First-principles data

the gas-phase ion-pair formation e⁻ + SiClBr2I → SiBr2I⁺ + Cl⁻ + e⁻ was studied in CCSD(T)//ωB97X-D3(BJ) (remark: not checked against measurements), where its thermochemical threshold energy at 0 K equals 8.33 eV.

the gas-phase abstraction WH2Cp2 + OH → WHCp2 + H2O was studied in ωB97X-D3(BJ), where its reaction entropy at 298 K and 1 bar equals 15.5 J/(mol K) and its zero-point contribution to the reaction enthalpy equals 7.5 kJ/mol.

Within harmonic transition-state theory on optB88-vdW//rev-vdW-DF2, the reaction Rh(CH3C(O)CHC(CH2)O)(C2H4)2* → Rh(C2H4)2* + CH3C(O)CHC(CH2)O* on Rh(211) (remark: the same calculation in rev-vdW-DF2 missed its lab check on barriers) is found to have a log10 of the forward rate constant in s⁻¹ (200 °C) of 4.3, a log10 of the forward rate constant in s⁻¹ (300 °C) of 5.9 and a log10 of the forward rate constant in s⁻¹ (400 °C) of 7.1.

A C atom (in C2H6ClSi; bonded to 3 H and Si; one of 2 alike) of reacted SiMe2Cl2 (split into C2H6ClSi (on Si) and Cl (on Si)) on unpassivated silicon (100) in the p(2×2) tilted-dimer structure (at a coverage of 0.85/nm²) was studied in PBEsol ΔSCF on r2SCAN+rVV10 geometries (remark: not checked against measurements; other products may be lower), where its core-level C 1s binding-energy shift (relative to C bonded to 3 H and Si in gaseous SiMe2Cl2) equals -1.33 eV.

Within r2SCAN meta-GGA, an O atom (neighbours Ga at 1.96 Å (which has 5 O), Zn at 2.10 Å (5 O), In at 2.13 Å (5 O), Ga at 2.20 Å (4 O); 1.94 Å from the defect) at an O vacancy (charge +1; the missing O was bonded to 1 In and 2 Ga; nearest metals Ga at 1.7 Å, Ga at 1.9 Å, In at 2.6 Å, Ga at 3.1 Å and Zn at 3.4 Å) in amorphous In-Ga-Zn-O (In:Ga:Zn = 2:1:2) (remark: not checked against measurements; a learned potential made the glass; this form is never the stable one in HSE06) is found to have an isotropic ¹⁷O hyperfine coupling of -38.6 MHz, a principal ¹⁷O hyperfine value (smallest in size) of -28.6 MHz, a principal ¹⁷O hyperfine value (middle in size) of -28.7 MHz and a principal ¹⁷O hyperfine value (largest in size) of -58.4 MHz.

solid Pd(C9H12F6NO2)2 (C9H12F6NO2 has SMILES COCCN=C(C)CC([O-])(C(F)(F)F)C(F)(F)F) (molecular crystal, space group P-1, Z = 1 in the primitive cell) was studied in r2SCAN-D4//rev-vdW-DF2 (remark: the same calculation in rev-vdW-DF2 missed its lab check on differences between like compounds), where its static sublimation energy (no vibrations) equals 152.3 kJ/mol, its sublimation enthalpy at 298 K equals 146.6 kJ/mol and its D4 dispersion part of the static sublimation energy equals 86.7 kJ/mol.

Within rev-vdW-DF2, Ti(CH2) adsorbate on Al-terminated γ-TiAl (110) (remark: this method missed its lab check) is found to have a formation energy (against Ti(s), CH4(g) and H2(g)) of 0.75 eV.

Within binary-encounter-Bethe (BEB) theory on Hartree-Fock orbitals with an ωB97M-V threshold, gaseous InMe2(hfac) (name: (hexafluoroacetylacetonato)dimethylindium) (remark: not checked against measurements) is found to have a total electron-impact ionization cross section at 70 eV of 22.9 Å², a total electron-impact ionization cross section at 100 eV of 24.0 Å², a total electron-impact ionization cross section at 200 eV of 21.2 Å², a total electron-impact ionization cross section at 500 eV of 13.6 Å² and a total electron-impact ionization cross section at 1000 eV of 8.60 Å².